Computed values

r²SCAN+rVV10 predicts that HfBr4 adsorbed on silicon (100)-(2×1) terminated with one Cl per dimer atom (coverage 0.85 per nm², intact) (remark: at best metastable, as a reacted form is lower in r2SCAN+rVV10) has a min. nonbonded d(Hf···Cl), Hf in adsorbate, Cl in surface of 3.87 Å and a largest Br-Hf bond length change, adsorbed minus free molecule of 0.007 Å.
HSE06 on r²SCAN geometries gives an O atom (bonded to 2 Ga and 1 Zn; 2.88 Å from the defect) at an O vacancy (charge 0; the missing O was bonded to 3 In and 1 Ga; nearest metals In at 2.2 Å, Ga at 2.2 Å, In at 2.4 Å, In at 2.8 Å and In at 3.0 Å) in low-density amorphous structure of InGaZnO4 at 5.53 grams per cubic centimetre (remark: such values missed their lab check; a learned potential made the glass) an electric quadrupole coupling constant C_Q of the O-17 nucleus of 4.94 MHz.
HSE06 on r²SCAN geometries predicts that an In atom (bonded to 6 O; 3.91 Å from the defect) at an O vacancy holding one H (charge -1; as H on metal; the missing O was bonded to 4 In; nearest metals In at 1.7 Å, In at 1.9 Å, In at 2.2 Å, In at 3.1 Å and In at 3.7 Å) in amorphous In-Ga-Zn-O (In:Ga:Zn = 10:1:1) (remark: such values missed their lab check, which had only other elements; a learned potential made the glass; it may ionize in a larger cell; metals trap two of the electrons, and in HSE06 such forms are almost never as stable as charge +1) has an indium-115 quadrupolar coupling C_Q of 182 MHz.
DFT-r2SCAN gives Bi on Pt's site at the coherent twin boundary on (111) in Pt [Fm-3m] a Bader charge of Bi at the site nearest the fault plane of 1.05 e, a nearest-neighbor distance of Bi on the site nearest the fault plane of 2.838 Å, a Bader charge on Bi in the bulk-like region far from the fault of 1.07 e, a d_NN(Bi) far from the fault of 2.827 Å and a ΔV_rel at a site remote from the fault plane of 8.3 Å^3.
DFT-r2SCAN gives indium at a substitutional site in diamond (C) (in its lowest form at each charge) a (-/0) charge transition level above the VBM of 1.27 eV, a dε(0/-1)/dP, referenced to the VBM of 2 meV/GPa and a pressure coefficient of E_C − ε(0/-1) of 3 meV/GPa.
B2GP-PLYP-D3(BJ)//ωB97X-D3(BJ) predicts that the gas-phase dissociative electron attachment e⁻ + AlH(iPr) → Al(iPr) + H⁻ (remark: not checked against measurements) has a 0 K thermochemical threshold energy of 1.46 eV.
DFT-r2SCAN gives lanthanum- and gallium-doped Pca2_1 Hf0.5Zr0.5O2 with the two dopants on 6.25% and 6.25% of the cation sites respectively and 3.12% of the O sites vacant for charge compensation (stress-free, one quasi-random Hf14Zr14La2Ga2O62 cell, single domain, axis 1 the long one and 3 along the polarization as counted from fluorite) (remark: not checked against measurements) a piezoelectric modulus e33 of -1.22 C/m², a piezoelectric modulus e31 of -1.38 C/m², a piezoelectric modulus e32 of -1.46 C/m², a piezoelectric modulus e15 of -0.22 C/m² and a piezoelectric modulus e24 of 0.42 C/m².
DFT-r2SCAN predicts that gadolinium- and scandium-doped Pca2_1 Hf0.5Zr0.5O2 with the two dopants on 3.12% and 3.12% of the cation sites respectively and 1.56% of the O sites vacant for charge compensation (stress-free, one quasi-random Hf15Zr15GdScO63 cell, uniform polarization reversal with the polar and spacer layers swapping roles) (remark: not checked against measurements; another path to the same state is lower) has a ΔE_sw (switching barrier) of 70.0 meV per formula unit.